Ti2SrPbO6 (space group #225)
functional: PBE
calculated band-gap energy: 1.97 eV
measured: Pb0.5Sr0.5TiO3 (alloy): optical gap 3.55 eV (film)